According to DFT (PBEsol), the (130) surface of Ti4O5 [I4/m] has an E$_{surf}$ of 1.10 J/m2.
According to r2SCAN meta-GGA, the (10-11) surface of Hf2NiAl3 [R-3m] has an E$_{surf}$ of 1.94 J/m2.
According to r2SCAN meta-GGA, the (10-1) surface of Sc6O5 [C2/m] has an E$_{surf}$ of 1.06 J/m2.
At the r²SCAN+rVV10 level, the (11-1) surface of Cd2Zn2TeSe3 [C2] shows an E$_{surf}$ of 0.47 J/m2.
At the r2SCAN meta-GGA level, the (010) Ti$_{3}$CN$_{2}$ surface [No. 71] shows an E$_{surf}$ of 1.60 J/m2.
At the r2SCAN meta-GGA level, the (021) surface of Mn5Fe3 [Cmmm] shows an E$_{surf}$ of 2.12 J/m2.
According to r²SCAN+rVV10, the (100) La$_{5}$Pb$_{4}$ surface [No. 62] has an E$_{surf}$ of 0.99 J/m2.
At the r²SCAN+U level, the (021) Sr$_{2}$Cr$_{2}$F$_{10}$·H$_{2}$O surface [No. 64] shows an E$_{surf}$ of 0.67 J/m2.
At the r2SCAN meta-GGA level, the (11-20) Ti$_{8}$Sb surface [No. 148] shows an E$_{surf}$ of 1.83 J/m2.
According to r2SCAN meta-GGA, the (001) CuAu-I InAlAs$_{2}$ surface has an E$_{surf}$ of 0.90 J/m2.
According to r2SCAN meta-GGA, the (101) NiRh$_{14}$ surface [No. 136] has an E$_{surf}$ of 2.01 J/m2.
According to r2SCAN meta-GGA, the (0001) surface of CaZnPb [P63mc] has an E$_{surf}$ of 0.76 J/m2.